At the LDA level, NaCl-type HfC shows a density of electronic states g(E) within roughly 0.4 eV on either side of the Fermi level of 0.151 states/eV per atom. According to r²SCAN, ζ′-Au5Sn has a ρλ product along [001] of 14.84 10⁻¹⁶ Ω m². According to GGA-PBEsol, α-Li2O (+2.4% (111) biaxial strain, out-of-plane dimension fixed) has a strain energy Es of 4.657 meV atom⁻¹ and an average in-plane stress (tensile positive) of 4.412 GPa. At the r²SCAN level, rock-salt ScSb [Fm-3m] shows a density of electronic states g(E) within roughly 0.2 eV on either side of the Fermi level of 0.145 states/eV per atom, an isotropically averaged Drude plasma energy of 2.629 eV and a product of resistivity and electron mean free path, averaged over directions of 49.85 10⁻¹⁶ Ω m². At the r²SCAN level, wulfenite (PbMoO4) shows an effective mass of electrons of 1.02 m_e. At the GGA-PBEsol level, MgSiNi3 [Pm-3m] shows a cell volume per atom of 14.6 Å³/atom. According to GGA-PBEsol, WPtGe2 [Fm-3m] has a density of electronic states g(E) within roughly 0.2 eV on either side of the Fermi level of 0.265 states/eV per atom, an average electron speed at the Fermi level of 6.614 10⁵ m/s, a G_Hill of 77.56 GPa, a VRH-averaged elastic modulus E of 206.5 GPa, a C11 of 352.8 GPa and a C12 of 128.9 GPa. At the r²SCAN level, TaZr2TiN4 [P4/mmm] (lattice fixed to that of HfZr2TiN4) shows a density of electronic states g(E) within roughly 0.2 eV on either side of the Fermi level of 0.402 states/eV per atom. According to GGA-PBE, SrGaSiH [P3m1] has a calculated electronic band gap of 0.37 eV. According to SevenNet-l3i5+D3(BJ) (machine-learned potential), Janus SnSSe [P3m1] (under biaxial strain of +1% in the (0001) plane) has a strain energy Es of 1.778 meV atom⁻¹ and an average in-plane stress (tensile positive) of 1.131 GPa. According to PW91, RuCuNb2 [P4/mmm] has a lowest optical-branch frequency at the BZ center (negative for an imaginary mode) of 112.2 cm^-1. At the PBEsol0 level, ScInAlN3 [P3m1] shows a calculated min. direct gap of 4.255 eV.